First-principles data

According to r2SCAN meta-GGA, Sr3In2O6 (I4/mmm) has an in-plane (ab) hole effective mass of 0.62 m₀.
At the r²SCAN+rVV10 level, SrHgI2 (R-3m, No. 166) shows an in-plane (ab) hole effective mass of 1.6 m₀ and a c-axis hole effective mass of 0.33 m₀.
At the r2SCAN meta-GGA level, Ca2AcRuO6 (Pc, No. 7) shows a m* of holes at 6° from the normal to (001) of 14 m₀, an effective mass of holes in the b direction of 15 m₀ and a m_h* (6° from a) of 29 m₀.
According to r2SCAN meta-GGA, MgSnTeO6 (P-31c) has an in-plane (ab) hole effective mass of 16 m₀ and a c-axis hole effective mass of 3.1 m₀.